Computed values

compound	case	theory	remark	result
amorphous Ga-Zn oxide (Ga:Zn = 5:1)	O atom (bonded to 3 Ga at 1.82 to 1.95 Å), defect-free, quenched sample 7	LAK on r²SCAN geometries	such values missed their lab check; a learned potential made the glass	C_Q(¹⁷O) 4.27 MHz
a-InZnO (In:Zn = 1:1)	O atom (bonded to 1 In and 3 Zn at 1.90 to 2.13 Å), defect-free quenched configuration #7	r²SCAN with semicore states	such values missed their lab check; a learned potential made the glass; the sign means little, as η is near 1	C_Q(¹⁷O) -1.02 MHz
In-Ga-Zn oxide (amorphous, 3:2:1 metal atomic ratio)	O atom (bonded to 3 In and 1 Ga; 3.00 Å from the defect) at an O vacancy (charge 0; the missing O was bonded to 2 In and 1 Ga; nearest metals In at 1.5 Å, In at 1.8 Å, Ga at 2.2 Å, In at 3.6 Å and Ga at 3.7 Å)	r2SCAN meta-GGA	such values missed their lab check; a learned potential made the glass; the structure isn't a minimum in HSE06	C_Q(¹⁷O) -3.11 MHz; EFG tensor asymmetry 0.35
a-GaZnO (Ga:Zn = 1:1)	O atom (bonded to 1 Ga and 3 Zn at 1.78 to 2.10 Å), defect-free quenched configuration #6	r²SCAN with semicore states	such values missed their lab check; a learned potential made the glass	C_Q(¹⁷O) -2.42 MHz
amorphous Ga-Zn oxide (Ga:Zn = 2:1)	O atom (bonded to 1 Ga and 2 Zn; to 1 Ga and 3 Zn without the defect; 2.84 Å from the defect) at an O vacancy holding one H (charge +1; as H on metal; the missing O was bonded to 2 Ga and 1 Zn; nearest metals Zn at 1.7 Å, Ga at 1.8 Å, Ga at 3.1 Å, Ga at 3.3 Å and Ga at 3.3 Å)	r2SCAN meta-GGA	such values missed their lab check; a learned potential made the glass	C_Q(¹⁷O) 4.24 MHz; EFG tensor asymmetry 0.23
amorphous InGaZnO4 of low density (5.53 g/cm³)	O atom (bonded to 1 In, 1 Ga and 1 Zn; 3.21 Å from the defect) at interstitial H (charge +1; as a hydroxyl; nearest metals Ga at 2.3 Å, Zn at 2.3 Å, Zn at 2.7 Å, Ga at 2.8 Å and In at 3.0 Å)	r2SCAN meta-GGA	such values missed their lab check; a learned potential made the glass	C_Q(¹⁷O) -3.94 MHz; EFG tensor asymmetry 0.75
In-Ga-Zn oxide (amorphous, 10:1:1 metal atomic ratio)	O atom (bonded to 3 In and 1 Zn; 2.88 Å from the defect) at an O vacancy holding one H (charge +1; as H on metal; the missing O was bonded to 3 In and 1 Zn; nearest metals In at 2.2 Å, In at 2.3 Å, Zn at 2.7 Å, In at 2.7 Å and Zn at 3.6 Å)	LAK on r²SCAN geometries	such values missed their lab check; a learned potential made the glass	C_Q(¹⁷O) 2.79 MHz
a-InZnO (In:Zn = 1:3)	O atom (bonded to 1 In and 3 Zn at 1.95 to 2.14 Å), defect-free quenched configuration #7	LAK on r²SCAN geometries	such values missed their lab check; a learned potential made the glass	C_Q(¹⁷O) 1.53 MHz
In-Ga-Zn oxide (amorphous, 2:1:2 metal atomic ratio)	O atom (bonded to 1 In, 1 Ga and 1 Zn; 2.99 Å from the defect) at two interstitial H from a split H2 (charge 0; as one H on metal and a hydroxyl; the metals nearest to either H are Zn at 1.6 Å, In at 2.7 Å, In at 2.8 Å, Zn at 2.8 Å and In at 3.1 Å)	r2SCAN meta-GGA	such values missed their lab check; a learned potential made the glass	C_Q(¹⁷O) 4.77 MHz; EFG tensor asymmetry 0.54
a-InGaO (In:Ga = 1:1)	O atom (bonded to 1 In and 2 Ga; 2.43 Å from the defect) at interstitial H (charge -1; as a hydroxyl; nearest metals Ga at 2.4 Å, In at 2.7 Å, In at 2.8 Å, Ga at 3.0 Å and Ga at 3.1 Å)	LAK on r²SCAN geometries	such values missed their lab check; a learned potential made the glass; it may ionize in a larger cell; metals trap two of the electrons, and in HSE06 such forms are almost never as stable as charge +1	C_Q(¹⁷O) 3.78 MHz
In-Ga-Zn oxide (amorphous, 2:1:3 metal atomic ratio)	O atom (bonded to 1 In and 3 Zn; 3.43 Å from the defect) at an O vacancy (charge 0; the missing O was bonded to 2 In and 2 Zn; nearest metals In at 1.6 Å, Zn at 1.8 Å, In at 2.3 Å, Zn at 2.5 Å and Zn at 3.4 Å)	r2SCAN meta-GGA	such values missed their lab check; a learned potential made the glass	C_Q(¹⁷O) 1.57 MHz; EFG tensor asymmetry 0.70
a-InZnO (In:Zn = 5:1)	O atom (bonded to 3 In and 1 Zn at 2.10 to 2.28 Å), defect-free quenched configuration #7	r²SCAN with semicore states	such values missed their lab check; a learned potential made the glass	C_Q(¹⁷O) 1.37 MHz
amorphous In2O3	O atom (neighbours In at 2.08 Å (which has 5 O), In at 2.16 Å (6 O), In at 2.20 Å (4 O), In at 2.24 Å (5 O); 2.52 Å from the defect) at interstitial H (charge -1; as H on metal; nearest metals In at 1.9 Å, In at 2.0 Å, In at 2.9 Å, In at 3.3 Å and In at 3.4 Å)	r2SCAN meta-GGA	such values missed their lab check; a learned potential made the glass; the structure isn't a minimum in HSE06; usually not the lowest form at this charge	C_Q(¹⁷O) 1.54 MHz; EFG tensor asymmetry 0.54
a-InGaO (In:Ga = 1:2)	O atom (bonded to 2 In and 1 Ga; 3.56 Å from the defect) at an O vacancy (charge 0; the missing O was bonded to 2 In and 1 Ga; nearest metals In at 1.8 Å, Ga at 1.8 Å, In at 2.5 Å, Ga at 3.6 Å and Ga at 3.6 Å)	HSE06 on r²SCAN geometries	such values missed their lab check; a learned potential made the glass	C_Q(¹⁷O) 5.59 MHz
In-Ga-Zn oxide (amorphous, 1:2:1 metal atomic ratio)	O atom (bonded to 1 In, 1 Ga and 1 Zn at 1.81 to 2.14 Å), defect-free quenched configuration #7	r²SCAN with semicore states	such values missed their lab check; a learned potential made the glass	C_Q(¹⁷O) 5.39 MHz
In-Ga-Zn oxide (amorphous, 2:3:1 metal atomic ratio)	O atom (bonded to 1 In and 2 Ga at 1.84 to 2.13 Å), defect-free quenched configuration #6	r²SCAN with semicore states	such values missed their lab check; a learned potential made the glass	C_Q(¹⁷O) 6.29 MHz